1. NaInNpBr₆ (space group P3̄1c, #163): r2SCAN+U average Bader volume per Na atom 9.8 Å3, average Bader volume per In atom 32.2 Å3, average Bader volume per Np atom 19.7 Å3, average Bader volume per Br atom 43.1 Å3
2. LaCuGa3 (space group I-4m2): DFT-r2SCAN number of electrons in occupied 5d states per La atom 2.2, occupied La 5d band centre relative to E_F -2.36 eV, number of electrons in occupied 4f states per La atom 0.2, occupied La 4f band centre relative to E_F -1.72 eV, number of electrons in occupied 3d states per Cu atom 9.7, occupied Cu 3d band centre relative to E_F -3.14 eV
3. Mg₃Pt₂In (space group Fd3̄m, #227): DFT-r2SCAN V/N 18.9 Å³/atom
4. MgCrP₂O₇ (space group P1̄, #2): r2SCAN+U hole effective mass along c 5.3 m₀